HSE06-D3(BJ)//r2SCAN+rVV10 gives the reaction La-O-H* + Zr(NMe2)4 → La-O-Zr(NMe2)3* + HNMe2 (next cycle's ligand exchange; following O-H* + LaCp3 → O-La(C5H5)2* + CpH and then O-La(C5H5)2* + H2O → O-La(C5H5)(OH)* + CpH and then O-La(C5H5)(OH)* + H2O → O-La(OH)2* + CpH; the grafted La is bonded to two O and two OH of the surface) on α-cristobalite SiO₂(101) with a single-silanol surface concentration of 4.9 × 10¹⁴ cm⁻² (in-plane supercell area of 1.63 nm²) (remark: the starting surface has a lower form) a theoretical gap between the highest occupied and lowest unoccupied levels of the unreacted thin slab (surface states included) of 6.73 eV, a pre-reaction HOMO level of the slab relative to E_vac of -7.96 eV, an E_LUMO of the slab vs. vacuum (before the step) of -1.23 eV, a theoretical HOMO–LUMO gap of the thin slab at the TS (including surface states) of 4.16 eV, a theoretical gap between the highest occupied and lowest unoccupied levels of the reacted thin slab (surface states included, any gaseous product removed) of 4.42 eV and an energy of the slab's highest occupied state with respect to vacuum after reaction and desorption of any gaseous byproduct of -5.36 eV.